Computed values

zinc-blende aluminium arsenide, vacancy on the As sublattice paired with the H interstitial, charge 0, C2v symmetry by PBEsol at r2SCAN's lattice (remark: the cell may be too small; may depend on the cell's size and k-points) -> average H–Al bond length over 2 bonds to the defect H 1.835 Å